With RPBE, we obtain for a N adatom on Rh(111) (remark: not checked against measurements) an adatom adsorption energy, E_ads = E(slab+atom) − E(slab) − E(atom) of -5.176 eV.